Q: What does DFT-r2SCAN give for Pd3Pt2Si4 (No. 156)?
A: The mean atomic volume is 16.1 Å3/atom.

Q: What does mBEEF give for Sn4Se3Te (Cmmm) (+1.2% biaxial strain in the (010) plane)?
A: The mean atomic volume is 29.1 Å3/atom.

Q: What does LAK give for GeSe2 (No. 122) ((001) biaxial strain, ε∥ = +2.4%, ε⊥ = 0)?
A: The harmonic average of the effective mass of holes over crystal directions is 0.582 mₑ, the strain energy is 3.914 meV/atom and the mean biaxial stress (tension positive) is 0.917 GPa.

Task: estimate the MVS result for C3H12GaN (No. 160) (remark: doubtful).
Answer: conduction-band effective mass 2.33 mₑ

Task: estimate the DFT-HSE06 result for CuLiPb2S2F2 (No. 115).
Answer: calculated E_gap 2.05 eV

Task: estimate the PET-OMAD-S (machine-learned potential) result for Ni2Ru2MoTaSi6 (No. 8) (uniaxial [001] strain of +3%).
Answer: mean atomic volume 14.8 Å3/atom

Task: estimate the MACE-MPA-0 (machine-learned potential) result for Al2LuYO6 (No. 164).
Answer: single-crystal elastic constant C44 138.6 GPa, isotropic Poisson ratio (VRH) 0.288, polycrystalline longitudinal sound velocity 6.973 km s⁻¹, speed of sound (shear waves, polycrystal) 3.803 km s⁻¹ and Debye temperature (elastic) 555.9 K

Q: What does HSE06+D3 give for C3H9ClSi (No. 11)?
A: The conduction-band effective mass is 0.55 mₑ.